[HSE] Fe-Pd-Ni compound Fe₄Pd₄Ni (No. 139), (001) face, d_slab = 7.2 Å: largest on-site spin moment = 3.417 μ_B
[LDA] Sb6S2Se2Te5 (C2/m), sheet, 2 layers: conduction band minimum below the vacuum level = 4.78 eV
[HSE] Ti-In compound Ti₂In₅ (No. 127), Ru_In (site 2 of 2), 1/20 substitution: electronic density of states near the Fermi level (within about 0.4 eV) = 0.505 states/eV per atom
[HSE] Na2 O6 Si1 Te1 (No. 146), Si_Te (q = 0), 40-atom cell, chemical potentials of the pure elements: formation energy E_f = -1.14 eV
[LDA] NaMgSb (sodium magnesium antimonide) (No. 129), (001) face, d_slab = 7.6 Å: ionization energy = 3.41 eV
[r²SCAN] La₃VAlS₇ (lanthanum vanadium aluminum sulfide) (No. 173), Al_La (q = 0), 24-atom simulation cell (remark: not the ground state): total spin magnetic moment of the cell = 6 μ_B, largest on-site spin moment = 2.429 μ_B
[HSE] In₂AlN₃ (indium aluminum nitride) (No. 146), As_N (site 2 of 4), 1/24 substitution: theoretical maximum gap around the Fermi energy = 1.193 eV, theoretical E_LUMO − E_HOMO = 1.193 eV
[r²SCAN] Pt₇AlGe₂ (platinum aluminum germanide) (No. 139), (100) face, d_slab = 4.0 Å: electronic density of states near the Fermi level (within about 0.2 eV) = 0.544 states/eV per atom
[GGA-PBEsol] Rh-Ni-Zn-In compound Rh₄NiZnIn₂ (No. 123), V_Rh (q = 0), 32-atom cell, chemical potentials of the pure elements: formation energy E_f = 0.76 eV
[r²SCAN] Ba3WO5Cl2 (P21/m), neutral Cu interstitial, 44-atom cell: total spin magnetic moment of the cell = 1 μ_B, largest on-site spin moment = 0.377 μ_B
[r2SCAN+rVV10] Pb5 S5 Te1 Zn1 (No. 1), V_S (q = 0) (site 1 of 5), 24-atom cell, chemical potentials of the pure elements: formation energy E_f = 2.43 eV
[mBJ] cubic AlAs, Al_As (q = 0), 54-atom simulation cell: total spin magnetic moment of the cell = 2 μ_B, largest on-site spin moment = 0.170 μ_B
[SOGGA] Ag2 Ga1 In1 Se2 Te2(100) slab (No. 5), d_slab = 15.6 Å: conduction band minimum below the vacuum level = 5.00 eV
[GGA-PBEsol] CsK3Na4Se2Te2 (I4mm) (remark: doubtful): hole effective mass (harmonic mean over directions) = 1.069 m_0
[GAM] Sn₃P₄ (tin phosphide) (No. 166), (112̄0) face, d_slab = 10.2 Å: work function = 4.42 eV
[r²SCAN] Al8 Ba4 Ga6 Ge1 Si1 (No. 121): formation energy = -0.40 eV per atom
[BEEF-vdW] V5Ru2 (C2/m), (100) surface, 4.6 Å film: work function = 4.18 eV
[GGA-PBEsol] W2Mo2S7Te (Pm), Bi substituting for Mo (next to 5 S and 1 Te), 1 in 4 (remark: doubtful): total spin magnetic moment of the cell = 0.000 μ_B, largest on-site spin moment = 0.000 μ_B
[r²SCAN] Ba1 Cd1 O1 Po1(112̄0) slab (No. 186), d_slab = 8.9 Å: ionization energy = 4.71 eV
[LDA] Mg-Y-Ag compound MgYAg₆ (No. 12), V_Ag (q = 0) (next to 8 Ag, 1 Mg and 3 Y), 32-atom cell, chemical potentials of the pure elements (remark: doubtful: it includes the strain energy of another functional's geometry): formation energy E_f = 1.21 eV
[r²SCAN] Cd2 Cs1 Li2 Rb1 Te4 (No. 21): hole effective mass (harmonic mean over directions) = 0.591 m_0, G_Hill = 11.25 GPa, modulus of elasticity (Hill average) = 28.36 GPa, enthalpy of mixing ΔH_mix from the I4̄m2 end members CsLiCdTe₂ and RbLiCdTe₂ = 1.656 meV atom⁻¹, Poisson's ratio (Voigt–Reuss–Hill average) = 0.261, longitudinal wave velocity of the polycrystalline aggregate = 2.697 km/s
[HISS] SrSn₂Te₃ (strontium tin telluride) (No. 164), (112̄0) face, d_slab = 6.8 Å: theoretical energy gap = 0.64 eV
[rVV10+SOC] UReB4 (Cmmm), (010) surface, 13.9 Å film (remark: doubtful: it includes the strain energy of another functional's geometry): specific surface energy = 2.94 J/m²
[SOGGA] W-Mn-Fe-Al compound WMnFeAl (No. 216), (110) face, d_slab = 10.3 Å: magnetic moment per atom = 0.33 Bohr magnetons per atom
[BEEF-vdW] Mg₂Co₂Ge (magnesium cobalt germanide) (No. 127), In_Ge, x_In = 25%: electronic density of states near the Fermi level (within about 0.4 eV) = 0.643 states/eV per atom, spin polarization near E_F = 0.18 %, total spin magnetic moment of the cell = 1.345 μ_B, largest on-site spin moment = 0.178 μ_B
[HSE] Y4As3Te (Pmmm), neutral Te vacancy, 32-atom cell: electronic density of states near the Fermi level (within about 0.4 eV) = 0.227 states/eV per atom
[HSE] Cs₄LiNi₅S₈ (cesium lithium nickel sulfide) (No. 6), dopants on nearby sites: theoretical maximum gap around the Fermi energy = 2.044 eV, theoretical E_LUMO − E_HOMO = 0.000 eV
[GGA-PBEsol] MgBe3Cd2Se6 (P1): cell volume per atom = 21.6 A^3/atom
[HISS+SOC] D019 WIr₃, Mg_Ir, 1/18 substitution: electronic density of states near the Fermi level (within about 0.4 eV) = 0.403 states/eV per atom
[LDA] Ni-Cu-Al compound NiCuAl₃ (No. 160), (112̄0) face, d_slab = 8.3 Å: theoretical energy gap = 0.00 eV
[GGA-PBEsol] L12 YbIn₃(111) slab, d_slab = 13.2 Å: electronic density of states near the Fermi level (within about 0.2 eV) = 1.176 states/eV per atom
[GGA-PBEsol] Mn-Sn compound MnSn₂ (No. 140): cell parameter a = 6.496 Å, cell parameter along the c axis = 5.320 Å, calculated density = 8.650 g/cm3, mean nearest-neighbor separation = 2.732 Å, mean Sn–neighbor distance (15 nearest neighbors) = 3.177 Å [experimental value: a = 6.66 Å (tI12)]